First-principles data

BiIn2Se4 [Imma]; r2SCAN+rVV10; worst-axis resistivity scaling figure of merit ρ0 × λ: 43.9 ×10⁻¹⁶ Ω m²
Au7GaSn2Sb2 [I4/mmm]; r²SCAN; worst-axis resistivity scaling figure of merit ρ0 × λ: 33.2 ×10⁻¹⁶ Ω m²